[r2SCAN] Ti2MnRh2CuGa2 [P-4m2], neutral copper-site vacancy (VCu), 32-atom supercell, referenced to the pure elements: defect formation energy = 0.31 eV